First-principles data

Cs₃In₂Br₉ (space group P6₃/mmc, hexagonal), (101̄1) facet, terminated by Br (out of CsBr) over Cs (out of CsBr) and Cs₂Br₆, from the bulk band edges by DFT-HSE06 -> ionization energy 6.93 eV
BaYCuTe₃ (space group Cmcm, orthorhombic), (001) facet, terminated by a half layer of BaCuTe over Te, from the bulk band edges by r2SCAN+rVV10 -> ionization energy 4.39 eV
chalcopyrite AgAlS₂, (102) facet, terminated by S over Ag₂Al₂S₂, from the bulk band edges by DFT-HSE06 -> ionization energy 6.93 eV
KNiGa₂(PO₄)₃·2H₂O (space group C2/c, monoclinic), (001) facet, terminated by O over a half layer of H and OH, from the bulk band edges by DFT-HSE06 -> ionization energy 8.77 eV
Zn₂GeSiAs₄ (space group I4̄, tetragonal), (110) facet, terminated by ZnSiAs₂ over ZnGeAs₂, from the bulk band edges by DFT-HSE06 -> ionization energy 5.36 eV
LuV2O6 (space group P-1), (100) surface, ending in O over O and V, from the bulk band edges by r2SCAN+U -> ionization energy 6.66 eV
Hf3GeO8 (space group P-43m), (100) surface, ending in 2 O over 2 Hf, from the bulk band edges by DFT-HSE06 -> ionization energy 8.89 eV
Ca₅Ge₃O₁₁ (space group P1̄, triclinic), (001) facet, terminated by 2 O over Ca, a half layer of Ca and Ge, from the bulk band edges by DFT-r2SCAN -> ionization energy 5.43 eV
BaMgSi (space group Pnma, orthorhombic), (100) facet, terminated by Ba over Mg, from the bulk band edges by DFT-r2SCAN (remark: The ionisation energy lies outside the usual range, so it may be wrong) -> ionization energy 1.70 eV
C20H26MnN4O12S2 (space group P-1), (011) surface, ending in H over H2O and 2 O, from the bulk band edges by r2SCAN+rVV10 -> ionization energy 4.87 eV
SnGe₃O₈ (space group Immm, orthorhombic), (010) facet, terminated by 2 O over SnGe₃O₄, from the bulk band edges by DFT-HSE06 -> ionization energy 9.28 eV
Ba₂TeF₂ (space group I4/mmm, tetragonal), (001) facet, terminated by a half layer of Te over Ba, from the bulk band edges by DFT-HSE06 -> ionization energy 6.18 eV